With r2SCAN with spin–orbit coupling, we obtain for cubic Na3PSe4 (I-43m) an undoped conductivity σ divided by scattering time τ at 900 K of 0.00066 ×10¹⁸ per Ω m s.
Calculations on CuAlSnS4 (Imma) with r2SCAN with spin–orbit coupling (remark: The undoped crystal's own electrons and holes change the coefficient by 10 μV/K or more up to 10¹⁸ per cm³ at 600 K and up to 10¹⁹ at 900 K, and the second set's often at heavier doping and lower temperature too. Those values, of which some even have their sign reversed, hang on the gap, and on giving electrons and holes the same relaxation time. r2SCAN usually makes a gap too narrow. HSE06 gives these bands a gap of 1.46 eV) yield a relaxation-time-normalized electrical conductivity of the undoped crystal parallel to the a axis at 600 K of 0.0047 ×10¹⁸ per Ω m s, a relaxation-time-normalized electrical conductivity of the undoped crystal parallel to the a axis at 900 K of 0.12 ×10¹⁸ per Ω m s, a conductivity-to-relaxation-time ratio (undoped, b direction, 600 K) of 0.0037 ×10¹⁸ per Ω m s, a conductivity-to-relaxation-time ratio (undoped, b direction, 900 K) of 0.11 ×10¹⁸ per Ω m s, a c-axis electrical conductivity per relaxation time σ/τ of the undoped material at 600 K of 0.0053 ×10¹⁸ per Ω m s and a c-axis electrical conductivity per relaxation time σ/τ of the undoped material at 900 K of 0.13 ×10¹⁸ per Ω m s.
With HSE06 with spin–orbit coupling, we obtain for ε-Ag₂V₄O₁₁ an undoped conductivity σ divided by scattering time τ at 900 K of 0.00013 ×10¹⁸ per Ω m s.
Calculations on Sn3Se2S2 (C2/m) with r2SCAN with spin–orbit coupling (remark: The undoped crystal's own electrons and holes change the coefficient by 10 μV/K or more up to 10¹⁸ per cm³ at 600 K and up to 10¹⁹ at 900 K, and the second set's often at heavier doping and lower temperature too. Those values, of which some even have their sign reversed, hang on the gap, and on giving electrons and holes the same relaxation time. r2SCAN usually makes a gap too narrow. HSE06 gives these bands a gap of 0.94 eV) yield an undoped electrical conductivity over relaxation time along the best-conducting direction at 300 K of 2.5e-05 ×10¹⁸ per Ω m s, an undoped electrical conductivity over relaxation time along the best-conducting direction at 600 K of 0.023 ×10¹⁸ per Ω m s, an undoped electrical conductivity over relaxation time along the best-conducting direction at 900 K of 0.29 ×10¹⁸ per Ω m s, an electrical conductivity divided by relaxation time (undoped, second-best conducting axis, 300 K) of 2.1e-05 ×10¹⁸ per Ω m s, an electrical conductivity divided by relaxation time (undoped, second-best conducting axis, 600 K) of 0.019 ×10¹⁸ per Ω m s and an electrical conductivity divided by relaxation time (undoped, second-best conducting axis, 900 K) of 0.22 ×10¹⁸ per Ω m s.
With r2SCAN with spin–orbit coupling, we obtain for YSbS3 (P21/m) (remark: The undoped crystal's own electrons and holes change the coefficient by 10 μV/K or more up to 10¹⁸ per cm³ at 900 K, and the second set's often at heavier doping and lower temperature too. Those values hang on the gap, and on giving electrons and holes the same relaxation time. r2SCAN usually makes a gap too narrow. HSE06 gives these bands a gap of 1.36 eV) an undoped conductivity σ divided by scattering time τ at 600 K of 0.00051 ×10¹⁸ per Ω m s and an undoped conductivity σ divided by scattering time τ at 900 K of 0.022 ×10¹⁸ per Ω m s.
Calculations on HfTi₂Pd₄Sb₄ (I4̄2m) with r2SCAN with spin–orbit coupling (remark: The undoped crystal's own electrons and holes change the coefficient by 10 μV/K or more up to 10¹⁸ per cm³ at 600 K and up to 10¹⁹ at 900 K, and the second set's often at heavier doping and lower temperature too. Those values hang on the gap, and on giving electrons and holes the same relaxation time) yield an undoped conductivity σ divided by scattering time τ at 600 K of 0.011 ×10¹⁸ per Ω m s and an undoped conductivity σ divided by scattering time τ at 900 K of 0.21 ×10¹⁸ per Ω m s.
With HSE06 with spin–orbit coupling, we obtain for Zr3Ni4Bi2Sb2 (I-42m) an undoped conductivity σ divided by scattering time τ at 300 K of 2.5e-05 ×10¹⁸ per Ω m s, an undoped conductivity σ divided by scattering time τ at 600 K of 0.024 ×10¹⁸ per Ω m s and an undoped conductivity σ divided by scattering time τ at 900 K of 0.30 ×10¹⁸ per Ω m s.
With HSE06 with spin–orbit coupling, we obtain for YAg₂SbS₄ (P2/m) an undoped electrical conductivity over relaxation time along the best-conducting direction at 600 K of 0.0030 ×10¹⁸ per Ω m s, an undoped electrical conductivity over relaxation time along the best-conducting direction at 900 K of 0.076 ×10¹⁸ per Ω m s, an electrical conductivity divided by relaxation time (undoped, second-best conducting axis, 600 K) of 0.0021 ×10¹⁸ per Ω m s, an electrical conductivity divided by relaxation time (undoped, second-best conducting axis, 900 K) of 0.069 ×10¹⁸ per Ω m s, a σ3/τ (undoped, 600 K) of 0.0010 ×10¹⁸ per Ω m s and a σ3/τ (undoped, 900 K) of 0.032 ×10¹⁸ per Ω m s.
With HSE06 with spin–orbit coupling, we obtain for Ba₂SrCa₃Te₆ (C2/m) an undoped electrical conductivity over relaxation time along the best-conducting direction at 900 K of 4.4e-05 ×10¹⁸ per Ω m s, an electrical conductivity divided by relaxation time (undoped, second-best conducting axis, 900 K) of 4.3e-05 ×10¹⁸ per Ω m s and a σ3/τ (undoped, 900 K) of 4.1e-05 ×10¹⁸ per Ω m s.
With r2SCAN with spin–orbit coupling, we obtain for BiTe (P3̄m1) (remark: The undoped crystal's own electrons and holes change the coefficient by 10 μV/K or more up to 10²⁰ per cm³ at 300 K, up to 10²⁰ at 600 K and up to 10²⁰ at 900 K, and the second set's often at heavier doping and lower temperature too. Those values, of which some even have their sign reversed, hang on the overlap, and on giving electrons and holes the same relaxation time. r2SCAN can close a real gap. HSE06 gives these bands no gap) a relaxation-time-normalized electrical conductivity of the undoped crystal parallel to the a axis at 300 K of 9.0 ×10¹⁸ per Ω m s, a relaxation-time-normalized electrical conductivity of the undoped crystal parallel to the a axis at 600 K of 14 ×10¹⁸ per Ω m s and a relaxation-time-normalized electrical conductivity of the undoped crystal parallel to the a axis at 900 K of 19 ×10¹⁸ per Ω m s.
Calculations on SrYAgSe3 (Cmcm) with r2SCAN with spin–orbit coupling yield a relaxation-time-normalized electrical conductivity of the undoped crystal parallel to the a axis at 900 K of 0.00027 ×10¹⁸ per Ω m s, a conductivity-to-relaxation-time ratio (undoped, b direction, 900 K) of 0.00011 ×10¹⁸ per Ω m s and a c-axis electrical conductivity per relaxation time σ/τ of the undoped material at 900 K of 0.00013 ×10¹⁸ per Ω m s.
Calculations on AuSnAs (C2) with HSE06 with spin–orbit coupling yield an undoped electrical conductivity over relaxation time along the best-conducting direction at 300 K of 0.14 ×10¹⁸ per Ω m s, an undoped electrical conductivity over relaxation time along the best-conducting direction at 600 K of 2.1 ×10¹⁸ per Ω m s, an undoped electrical conductivity over relaxation time along the best-conducting direction at 900 K of 7.7 ×10¹⁸ per Ω m s, an electrical conductivity divided by relaxation time (undoped, second-best conducting axis, 300 K) of 0.076 ×10¹⁸ per Ω m s, an electrical conductivity divided by relaxation time (undoped, second-best conducting axis, 600 K) of 1.2 ×10¹⁸ per Ω m s and an electrical conductivity divided by relaxation time (undoped, second-best conducting axis, 900 K) of 4.3 ×10¹⁸ per Ω m s.